Ti-doped polar orthorhombic Hf0.5Zr0.5O2 (Pca2₁) with Ti on 6.25% of cation sites, 0% biaxially strained (001) film, disorder represented by a single Hf15Zr15Ti2O64 SQS, concerted polarization flip via Pbcm as the oxygens pass between cations from one side of their plane to the other
functional: r2SCAN+rVV10
remark: not checked against measurements
switching barrier: 138.0 meV per formula unit
energy of the reversed state relative to the start, with the dopants left in place: 0.4 meV per formula unit
spontaneous polarization (half the charge switched along c): 68.4 μC/cm²

hydrogenated amorphous silicon carbide (a-SiC:H, 42 at.% H, Si40C44H60 cell), reaction Si-H + HF → Si-F + H2 of one molecule with one Si-H bond, one representative 1.51 Å bond, attacked Si coordinated by 1 H and 3 C, leaving H by 1 Si
functional: r2SCAN on r2SCAN+rVV10 geometries
remark: barely checked against measurements; the glass is a bond-switching model; probably about 0.2 eV too low, to judge by coupled cluster on molecules
transition-state energy (relative to the free gas and the empty glass): 1.39 eV
activation barrier (from the molecule's lowest state beside the bond): 1.61 eV

Ir(111) surface with a 1/4 ML (2×2) oxygen overlayer in fcc hollow sites, C atom (bonded to 2 O and C, and to O of the surface) of intact adsorbed CF3COOH, adsorbed at a surface density of 0.98 × 10¹⁴ per cm²
functional: PBEsol ΔSCF on r2SCAN+rVV10 geometries
remark: its lab check passed, but had no case like this; at best metastable, as a reacted form is lower; a bond of the surface opens
core-level C 1s binding energy (from the Fermi level, calibrated to one measured line): 287.76 eV

5-layer stack of H-MoTe2 in AbA BcB AbA BcB AbA stacking, sites labeled bottom to top, uppercase for anions and lowercase for cations
functional: rev-vdW-DF2 with spin-orbit coupling
remark: not checked against measurements
computed band gap: 0.8 eV

amorphous Al2O3 surface with an OH density of 7.2 nm⁻², tetrakis(ethylmethylamido)hafnium adsorbed, supercell area 2.22 nm², p_gas = 10 Pa
functional: transition-state theory on rev-vdW-DF2//r2SCAN+rVV10
remark: not checked against measurements; includes a surface proton's move; one patch of a glass that a learned potential made; the slab has a lower form
log10 of the equilibrium fractional coverage by the intact molecule, ignoring reactions (250 °C): -6.7

β-Si3N4 [P63/m, #176], Zr incorporated on the Si sublattice (Zr_Si), charge -1, spin 1/2, about Cs symmetry, nucleus: Si with 4 N at 1.66 to 1.77 Å, 2.94 Å from the atom with the most spin
functional: DD-PBE0 on HSE06 geometries
remark: the isotropic part lacks core polarization
isotropic ²⁹Si hyperfine coupling a: -24.1 MHz
axial ²⁹Si hyperfine coupling b (A∥ = a + 2b): -0.80 MHz

the gas-phase dissociation PMe2(SMe)⁺ → PMe(SMe)⁺ + CH3
functional: ωB97M-V//ωB97X-D3(BJ)
remark: not checked against measurements
dissociation energy at 0 K: 2.21 eV

m-HfO2, Rh interstitial defect (Rh_i), net magnetization 1 μB (q = 0), 0 μB (q = -1)
functional: HSE06
remark: one charge is never the lowest (negative U); one vibration describes it poorly; such barriers missed their lab check, and real ones can be far lower
classical capture barrier from the configuration-coordinate curves (electron capture at charge 0): 0.01 eV
Marcus capture barrier (electron capture at charge 0): 0.00 eV

reaction H2O2 + Ta(O)(OH)2(OTa(O)(OH)2) → Ta(O)(OH)3 + Ta(O)(OH)2(OOH) in aqueous solution, 1 molar in pure water, molecules treated as undissociated, explicit solvent omitted
functional: PBE0-D3(BJ)/SMD//B3LYP-D4
remark: checked against only a few measurements
Gibbs energy of reaction at 25 °C: 24.2 kJ/mol

cubic C [Fd-3m, #227], compressed along the [110] axis, cell otherwise free to relax
functional: r2SCAN
transverse strain (perpendicular to the load and to [001], at 0.8% compressive strain): 0.0 %
transverse strain (perpendicular to the load and to [001], at 2% compressive strain): 0.0 %
transverse strain (perpendicular to the load and to [001], at 4% compressive strain): 0.0 %
transverse strain (perpendicular to the load and to [001], at 6% compressive strain): 0.0 %
transverse strain (perpendicular to the load and to [001], at 8% compressive strain): 0.0 %
transverse strain (perpendicular to the load and to [001], at 10% compressive strain): 0.0 %

amorphous In-Ga-Zn oxide (In:Ga:Zn = 3:1:1), Zn atom (bonded to 4 O; to 5 O without the defect; 2.21 Å from the defect) at an O vacancy (charge +2; the missing O was bonded to 1 In and 3 Zn; nearest metals Zn at 2.2 Å, Zn at 2.6 Å, In at 2.7 Å, Zn at 2.7 Å and Zn at 3.3 Å)
functional: LAK on r2SCAN geometries
remark: such values missed their lab check; a learned potential made the glass
quadrupole coupling C_Q of ⁶⁷Zn: 32.2 MHz

Cu2O(100) with bridging OH at an areal density of 5.6/nm², standing in for copper's native oxide, reaction O-H* + AlMe3 → O-AlMe2* + CH4 (AlMe3 = trimethylaluminium), supercell area 1.43 nm², p_gas = 10 Pa
functional: transition-state theory on HSE06-D3(BJ)//r2SCAN+rVV10
remark: not checked against measurements
Arrhenius activation energy of desorption of the gaseous product (250 °C): 0.21 eV
log10 of the rate constant of desorption of the gaseous product in s⁻¹ (250 °C): 11.0

Zr_Hf defect at the head-to-tail 90° (011) domain wall in Pca21 HfO2, twin domains related by (a,c,b), b and c interchanged, defect charge 0, site (0.5, 0.5, 0) of the nonpolar parent cell, 74 Å² of wall per defect
functional: PBEsol on r2SCAN+rVV10 geometries
remark: not checked against measurements
binding energy to the wall (positive if they attract): 0.044 eV
size of its energy difference between the two domains: 0.000 eV

w-AlN:La with La at 8.33% of cation sites, (0001) thin film under -3% biaxial strain, one quasirandom Al44La4N48 supercell, monodomain state
functional: r2SCAN+rVV10
remark: not checked against measurements
elastic constant C11: 378 GPa
elastic constant C12: 176 GPa
elastic constant C13: 118 GPa
elastic constant C33: 399 GPa
elastic constant C44: 86 GPa

near-interface trivalent silicon (two N back bonds, one O back bond), Si4O5N2 on Si(001), 1.9 Å into the amorphous Si4O5N2 from interface 1, total charge 0, reaction: Si-H + HF → Si-F + H2
functional: r2SCAN+rVV10
remark: one path at one site in one model; not checked against measurements
forward barrier: 1.61 eV
reverse barrier: 2.67 eV
reaction energy (final less initial state): -1.06 eV

neutral loss of CO on electron ionization of gaseous Ru(CO)4(PF3) (products: Ru(CO)3(PF3)⁺ + CO + 2 e⁻)
functional: r2SCAN-D4//ωB97X-D3(BJ)
remark: not checked against measurements
thermochemical threshold energy at 0 K: 9.30 eV